formula & system & method & net unpaired spin inside the atomic Voronoi polyhedron [electrons] \\
\hline
4H-SiC & Mg replacing Si, 4H polytype, charge +1, spin 3/2, on the quasi-cubic site of Si, about C3v symmetry, nucleus: Si with 4 C at 1.86 to 1.90 Å, 1.86 Å from the atom with the most spin, mean of 6 alike & PBEsol on HSE06 geometries & 0.010 \\